{"compound": "copper zirconium sulfide CuZr₂S₄", "space_group": "Fd3̄m", "method": "DFT (r2SCAN)", "pressure derivative of the highest mode frequency [cm-1/GPa]": 6.8, "Grueneisen coefficient of the highest-lying vibrational mode": 1.72, "min. Grüneisen γ (modes ≥ 50 cm-1)": -0.2, "B [GPa]": 95}
{"compound": "Ag2GeO3", "space_group": "P212121", "method": "r²SCAN + spin-orbit coupling", "remark": "The undoped crystal's own electrons and holes change the coefficient by 10 μV/K or more up to 10¹⁹ per cm³ at 600 K and up to 10²⁰ at 900 K, and the second set's often at heavier doping and lower temperature too. Those values, of which some even have their sign reversed, hang on the gap, and on giving electrons and holes the same relaxation time. r2SCAN usually makes a gap too narrow. HSE06 gives these bands a gap of 1.29 eV", "intrinsic Seebeck coefficient at 300 K with DOS scattering [μV K⁻¹]": -718, "intrinsic Seebeck coefficient at 600 K with DOS scattering [μV K⁻¹]": -396, "intrinsic Seebeck coefficient at 900 K with DOS scattering [μV K⁻¹]": -276}
{"compound": "arsenic anhydride", "space_group": "P4₁2₁2", "method": "DFT (r2SCAN)", "vibrational free energy at 50 K [meV/atom]": 84, "vibrational free energy at 100 K [meV/atom]": 83, "vibrational free energy at 200 K [meV/atom]": 76, "vibrational free energy at 298 K [meV/atom]": 64, "vibrational free energy at 600 K [meV/atom]": -8, "vibrational free energy at 1000 K [meV/atom]": -155}
{"compound": "La2Mg4RuAg", "space_group": "Amm2", "method": "DFT (r2SCAN)", "superconducting gap Δ [meV]": 0.094, "London penetration depth λL [nm]": 77, "coherence length ξ [nm]": 520, "phonon-enhanced Sommerfeld coefficient [mJ/(K² mol of formula units)]": 21, "electronic density of states N(EF) for both spin directions [per eV per atom]": 0.75, "ħω_p [eV]": 3.1}